La₈AuGe₅ [I4̄, No. 82], 197Au Mössbauer effect
functional: r²SCAN
nuclear quadrupole splitting of Au: -4.10 mm/s
principal EFG component V_zz at the Au site: -38.7 ×10²¹ V/m²
EFG asymmetry parameter η at the Au site: 0.00

CaLaIr₂Al [Imm2, No. 44], 193Ir Mössbauer effect
functional: r²SCAN
nuclear quadrupole splitting of Ir: -6.29 mm/s
principal EFG component V_zz at the Ir site: -38.9 ×10²¹ V/m²
EFG asymmetry parameter η at the Ir site: 0.56

AuV₂O₆ [P1̄, No. 2], 197Au Mössbauer effect
functional: r²SCAN
nuclear quadrupole splitting of Au: 0.93 mm/s
principal EFG component V_zz at the Au site: 8.33 ×10²¹ V/m²
EFG asymmetry parameter η at the Au site: 0.57

Au₂TiAl [P4/mmm, No. 123], 197Au Mössbauer effect
functional: r²SCAN
nuclear quadrupole splitting of Au: -0.26 mm/s
principal EFG component V_zz at the Au site: -2.48 ×10²¹ V/m²
EFG asymmetry parameter η at the Au site: 0.00

Ta4Nb3Au [Pmmm], 197Au Mössbauer spectrum
functional: r²SCAN
nuclear quadrupole splitting of Au: 1.73 mm/s
principal EFG component V_zz at the Au site: 15.9 ×10²¹ V/m²
EFG asymmetry parameter η at the Au site: 0.39

ScAuZn₃ [Imm2, No. 44], 197Au Mössbauer effect
functional: r²SCAN
nuclear quadrupole splitting of Au: 0.62 mm/s
principal EFG component V_zz at the Au site: 5.25 ×10²¹ V/m²
EFG asymmetry parameter η at the Au site: 0.87

Ba₂Au₆SnSi [R3̄m, No. 166], 197Au Mössbauer effect
functional: r²SCAN
nuclear quadrupole splitting of Au: -1.94 mm/s
principal EFG component V_zz at the Au site: -18.3 ×10²¹ V/m²
EFG asymmetry parameter η at the Au site: 0.03

AuSb₃S [P2₁/m, No. 11], 197Au Mössbauer effect
functional: r²SCAN+rVV10
nuclear quadrupole splitting of Au: 0.68 mm/s
principal EFG component V_zz at the Au site: 5.81 ×10²¹ V/m²
EFG asymmetry parameter η at the Au site: 0.81

Au₃VTe₄ [P4̄3m, No. 215], 197Au Mössbauer effect
functional: r²SCAN+rVV10
nuclear quadrupole splitting of Au: -1.02 mm/s
principal EFG component V_zz at the Au site: -9.65 ×10²¹ V/m²
EFG asymmetry parameter η at the Au site: 0.00

ZrTi₂AuC [P4/mmm, No. 123], 197Au Mössbauer effect
functional: r²SCAN
nuclear quadrupole splitting of Au: 0.37 mm/s
principal EFG component V_zz at the Au site: 3.47 ×10²¹ V/m²
EFG asymmetry parameter η at the Au site: 0.00

Ta₃V₈Ir [R3m, No. 160], 193Ir Mössbauer effect
functional: r²SCAN
nuclear quadrupole splitting of Ir: -0.04 mm/s
principal EFG component V_zz at the Ir site: -0.24 ×10²¹ V/m²
EFG asymmetry parameter η at the Ir site: 0.00

Hf₄AuGa₃ [Pmm2, No. 25], 197Au Mössbauer effect
functional: r²SCAN
nuclear quadrupole splitting of Au: -1.37 mm/s
principal EFG component V_zz at the Au site: -12.9 ×10²¹ V/m²
EFG asymmetry parameter η at the Au site: 0.03

FeIrSi [Pnma, No. 62], 193Ir Mössbauer effect
functional: r²SCAN
nuclear quadrupole splitting of Ir: 1.34 mm/s
principal EFG component V_zz at the Ir site: 8.65 ×10²¹ V/m²
EFG asymmetry parameter η at the Ir site: 0.17

Au₂Ge₃ [P6₃/mmc, No. 194], 197Au Mössbauer effect
functional: r²SCAN
nuclear quadrupole splitting of Au: -0.37 mm/s
principal EFG component V_zz at the Au site: -3.50 ×10²¹ V/m²
EFG asymmetry parameter η at the Au site: 0.00

SrAuIn [Pnma, No. 62], 197Au Mössbauer effect
functional: r²SCAN
nuclear quadrupole splitting of Au: 2.51 mm/s
principal EFG component V_zz at the Au site: 23.6 ×10²¹ V/m²
EFG asymmetry parameter η at the Au site: 0.04

La₅PtAu₂ [Pbam, No. 55], 197Au Mössbauer effect
functional: r²SCAN
nuclear quadrupole splitting of Au: 1.40 mm/s
principal EFG component V_zz at the Au site: 12.6 ×10²¹ V/m²
EFG asymmetry parameter η at the Au site: 0.52